r²SCAN gives Ti6C5F(0001) (P-3m1) a γ_surf of 0.01 J m-2. r²SCAN gives the (10-14) face of nickel zinc germanide (Ni2ZnGe3) (R-3m) (spin-unpolarized) a γ_surf of 1.04 J m-2. r²SCAN predicts that Sn3Al2Ir3Os3Ta5Li2(22-3) (C2) (remark: may be polar) has a γ_surf of 2.20 J m-2. r²SCAN gives ordered Ta0.5Nb0.5(311) (Cmmm) a γ_surf of 2.68 J m-2. r²SCAN gives intermetallic Ru3Rh(001) (P21/m) a γ_surf of 2.41 J m-2. r²SCAN+U+rVV10 predicts that the (210) face of copper titanium oxide (Cu2Ti5O12) (P21/c) (remark: perhaps lowered by a distortion) has a γ_surf of 1.45 J m-2. r²SCAN predicts that the (010) surface of LiIrPd3Zn3 (Cmme) has a γ_surf of 1.59 J m-2. r²SCAN predicts that ordered CuI0.5Br1.5(015) (Imm2) has a γ_surf of 0.06 J m-2.